[MACE-MPA-0 (machine-learned potential)] PtPdSi2 (Pmc21, no. 26), (010) face, 12.0 Å thin film: specific surface energy = 1.7 J/m²